First-principles data

Calculations on ordered InP0.25Sb0.75 (space group P-4m2, no. 115) with DFT-LDA yield an energy of formation of -0.11 eV per atom.